formula  system  method  remark  result
Si-C bond breaking by aqueous F⁻/NH4⁺ etchant in the Si(OSiH3)2(OH)-CH3 cluster model of low-k carbon-doped oxide  3 further explicit waters, etchant at 1 mol/L, its parts already together, direct path with no adduct  ωB97M-V/SMD//B3LYP-D4  this method missed its lab check; the change with temperature is unreliable  maximum Gibbs energy rise from the reactants or any minimum to a later transition state at 80 °C 185.7 kJ mol⁻¹; log₁₀(k_TST/s⁻¹) per bond (80 °C, [preassociated etchant] = 1 M) -14.6
the aqueous oxidation of the Si-Si bond of SiH(OSiH3)2-SiH3 (a cluster model of silicon's native oxide) by peracetic acid with HF  3 further explicit waters, etchant at 1 mol/L, its parts already together, multistep oxidation  ωB97M-V/SMD//B3LYP-D4  this method missed its lab check; the change with temperature is unreliable  maximum Gibbs energy rise from the reactants or any minimum to a later transition state at 80 °C 105.7 kJ mol⁻¹; log₁₀(k_TST/s⁻¹) per bond (80 °C, [preassociated etchant] = 1 M) -2.8
cleavage of the Si–O bond in Si(OH)3-OH by aqueous H3PO4  no further explicit waters, etchant at 1 mol/L, associative path  ωB97M-V/SMD//B3LYP-D4  this method missed its lab check; the change with temperature is unreliable  maximum Gibbs energy rise from the reactants or any minimum to a later transition state at 80 °C 70.0 kJ mol⁻¹; log10 of the per-bond transition state theory rate in s⁻¹ at 80 °C in 1 M etchant 2.5; maximum Gibbs energy rise from the reactants or any minimum to a later transition state at 160 °C 84.3 kJ mol⁻¹; log10 of the per-bond transition state theory rate in s⁻¹ at 160 °C in 1 M etchant 2.8
oxidation of the Ge–Si bond in SiGe (modeled by the cluster Ge(SiH3)2(OH)-SiH3) by H2O2 combined with NH3 in aqueous solution  3 further explicit waters, etchant at 1 mol/L, its parts already together, multistep oxidation  ωB97M-V/SMD//B3LYP-D4  this method missed its lab check; the change with temperature is unreliable; ωB97M-V's barriers for Ge and SiGe are far above those from measured etch rates  maximum Gibbs energy rise from the reactants or any minimum to a later transition state at 80 °C 67.2 kJ mol⁻¹; log₁₀(k_TST/s⁻¹) per bond (80 °C, [preassociated etchant] = 1 M) 2.9
aqueous reaction SiF3-N(SiH3)2 + HF2⁻ (Si–N scission, SiN_x cluster model)  no further explicit waters, etchant at 1 mol/L, associative path  ωB97M-V/SMD//B3LYP-D4  this method missed its lab check; the change with temperature is unreliable; with so few waters the barrier may be far off; ωB97M-V's Si-N barriers are far below those from measured etch rates  maximum Gibbs energy rise from the reactants or any minimum to a later transition state at 80 °C 53.3 kJ mol⁻¹; log10 of the per-bond transition state theory rate in s⁻¹ at 80 °C in 1 M etchant 5.0
H2F3⁻ attack on cluster-modeled low-k organosilicate (Si(OSiH3)(CH3)2-OSiH3) in water with Si-O bond rupture  3 further explicit waters, etchant at 1 mol/L, associative path  ωB97M-V/SMD//B3LYP-D4  this method missed its lab check; the change with temperature is unreliable; a lower path may exist  maximum Gibbs energy rise from the reactants or any minimum to a later transition state at 80 °C 77.3 kJ mol⁻¹; log10 of the per-bond transition state theory rate in s⁻¹ at 80 °C in 1 M etchant 1.4
cleavage of the W–O bond by HBr in water for the WO2(OH)-OWO2OH cluster model of WO3  3 further explicit waters, etchant at 1 mol/L, its parts already together, a path on which the metal first binds the new group  ωB97M-V/SMD//B3LYP-D4  this method missed its lab check; the change with temperature is unreliable; the metal has fewer neighbors than in many solids, so may react far more easily than its film; the metal may hold too few waters; ωB97M-V's barriers on metals are below measured ones; forms with a further bridge, which can be much lower, were left out  maximum Gibbs energy rise from the reactants or any minimum to a later transition state at 80 °C 60.1 kJ mol⁻¹; log₁₀(k_TST/s⁻¹) per bond (80 °C, [preassociated etchant] = 1 M) 4.0
the aqueous cleavage of the Ga-Sb bond of GaCl2(H2O)-SbH2 (a cluster model of GaSb) by OH⁻  3 further explicit waters, etchant at 1 mol/L, hydrolysis  ωB97M-V/SMD//B3LYP-D4  this method missed its lab check; the change with temperature is unreliable; the metal has fewer neighbors than in many solids, so may react far more easily than its film; the metal may hold too few waters; ωB97M-V's barriers on metals are below measured ones  maximum Gibbs energy rise from the reactants or any minimum to a later transition state at 80 °C 99.9 kJ mol⁻¹; log10 of the per-bond transition state theory rate in s⁻¹ at 80 °C in 1 M etchant -1.9
aqueous cleavage of the Si-O bond of Si(OH)3-OC(O)CH3 (a cluster model of deposited SiO2) by HF with H3O⁺  3 further explicit waters, etchant at 1 mol/L, its parts already together, associative path  ωB97M-V/SMD//B3LYP-D4  this method missed its lab check; the change with temperature is unreliable  maximum Gibbs energy rise from the reactants or any minimum to a later transition state at 80 °C 58.9 kJ mol⁻¹; log₁₀(k_TST/s⁻¹) per bond (80 °C, [preassociated etchant] = 1 M) 4.2
Ti-N scission by OH⁻ at an oxidized Ti nitride surface (aqueous, cluster model TiF3-NH2)  3 further explicit waters, etchant at 1 mol/L, hydrolysis  ωB97M-V/SMD//B3LYP-D4  this method missed its lab check; the change with temperature is unreliable; the metal has fewer neighbors than in many solids, so may react far more easily than its film; the metal may hold too few waters; ωB97M-V's barriers on metals are below measured ones  maximum Gibbs energy rise from the reactants or any minimum to a later transition state at 80 °C 29.6 kJ mol⁻¹; log10 of the per-bond transition state theory rate in s⁻¹ at 80 °C in 1 M etchant 8.5
the aqueous cleavage of the Ge-O bond of Ge(GeH3)(OH)2-OGeH3 (a cluster model of germanium's native oxide) by HF  3 further explicit waters, etchant at 1 mol/L, associative path  ωB97M-V/SMD//B3LYP-D4  this method missed its lab check; the change with temperature is unreliable  maximum Gibbs energy rise from the reactants or any minimum to a later transition state at 80 °C 64.8 kJ mol⁻¹; log10 of the per-bond transition state theory rate in s⁻¹ at 80 °C in 1 M etchant 3.3
the aqueous cleavage of the Si-Cl bond of Si(SiH3)3-Cl (a cluster model of silicon after a halogen's etch) by HF  6 further explicit waters, etchant at 1 mol/L, associative path  ωB97M-V/SMD//B3LYP-D4  this method missed its lab check; the change with temperature is unreliable; rough, as its top isn't a saddle  maximum Gibbs energy rise from the reactants or any minimum to a later transition state at 80 °C 40.4 kJ mol⁻¹; log10 of the per-bond transition state theory rate in s⁻¹ at 80 °C in 1 M etchant 6.9